Q: What does DFT-PBEsol give for AuMnS<sub>2</sub> (space group C2/c)?
A: The mean distance between the manganese site and the 6 closest atoms is 2.290 Å.